Calculated properties

Task: estimate the r2SCAN result for potassium copper titanium selenide (K₂Cu₂TiSe₄) in No. 132.
Answer: E_form -1.12 eV/atom

Task: estimate the HSE06+D3 result for KBiS2 in I41/amd.
Answer: magnetization M 0.00 μB/atom